DFT results

Compound	System	Theory	Remark	Forward barrier on the proposed reaction coordinate, measured from the adsorbed reactant [eV]
the reaction Si3H8* → SiH3SiH2SiH2* + H* on Si-terminated Mo3Si(110) precovered with 5.9 I per nm²	1.35 nm² cell	r2SCAN+rVV10//rev-vdW-DF2	the same calculation in rev-vdW-DF2 missed its lab check on clean surfaces' barriers; it may split as it lands; the barrier may be far too high, as the top wasn't joined to the reactant; getting through the layer probably has a higher barrier; no saddle, as the path falls straight to the products	0.90